Simulation summary

At the r2SCAN molecular dynamics level, the recoil ejection of H from the surface of Si(111) surface capped with one H per outermost atom and then modified by adding HCl at an areal density of 1.7 nm⁻² (T = 0 K, cell area A = 1.15 nm², E_recoil = 4.131 eV, outward and ⊥ surface, outermost H bound to 1 surface Si, single trajectory) shows a restoring force on the hydrogen atom at t = 1.98 fs of 2.54 eV/Å, a restoring force on the hydrogen atom at t = 4.34 fs of 2.66 eV/Å, a restoring force on the hydrogen atom at t = 7.51 fs of 1.30 eV/Å, a restoring force on the hydrogen atom at t = 11.71 fs of 0.64 eV/Å and a restoring force on the hydrogen atom at t = 18.8 fs of 0.21 eV/Å.